DFT results

We ran r2SCAN+rVV10 on an O atom (bonded to H and C) of intact adsorbed acetic acid on clean (110) surface of GaAs (adsorbed at a surface density of 0.74 × 10¹⁴ per cm²) and found that its r(O-H) is 0.99 angstrom, its r(O-C) is 1.31 angstrom and its vertical distance above the highest heavy atom of the adsorbate-free surface is 2.5 angstrom.

We ran HSE on Sb on N's site in beta-Si3N4 (P63/m) (on the N site with 3 Si neighbours at a mean 1.74 Å, net spin 0 μB at charge 0 and 1 μB at charge -1) (remark: it has rearranged away from the named sites; one charge is never the lowest (negative U)) and found that its acceptor ionization energy (0/1−) is 4.91 eV and its (0/1−) CTL below the CBM is 0.86 eV.